Simulation summary

Crystal & Space group & System & Functional & Remark & Result \\
\hline
monoclinic Ga2O3 & - & Cr-on-Ga substitution (CrGa), charge 0, spin 3/2, on the Ga site with 6 O at a mean 2.00 Å, about Cs symmetry, nucleus: Ga with 4 O at 1.83 to 1.86 Å, 3.3 Å from the atom with the most spin & DD-PBE0 on HSE06 geometries & - & quadrupole coupling eQVzz/h of ⁶⁹Ga 15.4 MHz; net spin on the atom (in its Voronoi cell) 0.002 electrons \\
InGaZnO4 & P2/m & Fe-on-Ga substitution (FeGa), Ga and Zn ordered in rows, charge 0, spin 5/2, about Cs symmetry, nucleus: Ga with 5 O at 1.87 to 2.17 Å, 3.31 Å from the atom with the most spin, mean of 2 alike & HSE & - & quadrupole coupling eQVzz/h of ⁶⁹Ga 10.8 MHz; field-gradient asymmetry η 0.20; net spin on the atom (in its Voronoi cell) 0.006 electrons; net s spin on the atom (in its PAW sphere) 0.002 electrons; net p spin on the atom (in its PAW sphere) 0.003 electrons; net d spin on the atom (in its PAW sphere) 0.002 electrons \\
GaN & - & B-on-Ga substitution neighboring a N interstitial (B_Ga–N_i), charge +2, spin 1/2, about Cs symmetry, nucleus: Ga with 4 N at 1.93 to 1.95 Å, 4.98 Å from the atom with the most spin & PBEsol on HSE06 geometries & - & quadrupole coupling eQVzz/h of ⁶⁹Ga -4.54 MHz; net spin on the atom (in its Voronoi cell) 0.001 electrons \\
α-quartz SiO2 & P3_221 & Ga-on-Si substitution neighboring H in an interstitial position (Ga_Si–H_i), charge +1, spin 1/2, about C1 symmetry, nucleus: Ga with 4 O at 1.74 to 1.92 Å, part of the defect, 1.91 Å from the atom with the most spin & DD-PBE0 on HSE06 geometries & HSE06, which gave the structure, may spread the hole too far & quadrupole coupling eQVzz/h of ⁶⁹Ga -60.3 MHz; net spin on the atom (in its Voronoi cell) -0.006 electrons \\